Simulation summary

The (11-20) surface of Ga2BP3 (P3m1) (5.4 Å film) was studied in hybrid DFT (HSE06), where its calculated E$_{gap}$ equals 0.52 eV.